DFT results

Sr2HfSnO6 (space group I4/m), -1.5% biaxial strain in the (001) plane, other dimensions held by PBEsol → ⟨dNN⟩ 2.144 Å, shortest O nearest-neighbour distance 2.034 Å, maximum distance from O to its first-shell neighbors 2.059 Å
TiMoTe4 (space group C2/m, #12), ε = +2% along [010], all other strain components zero by rev-vdW-DF2 → ⟨dNN⟩ 2.756 Å, shortest Ti nearest-neighbour distance 2.766 Å, maximum distance from Ti to its first-shell neighbors 2.787 Å
ScGaGeO (space group R-3m, #166), at the lattice parameters of ScAlGeO by r²SCAN → ⟨dNN⟩ 2.165 Å, average Ga-site bond length (first coordination sphere) 1.864 Å
BaCuGaP2 (space group I-4m2, #119), applied [100]–[001] shear of +1.12% by PBE → ⟨dNN⟩ 2.630 Å, shortest Ga nearest-neighbour distance 2.441 Å, maximum distance from Ga to its first-shell neighbors 2.483 Å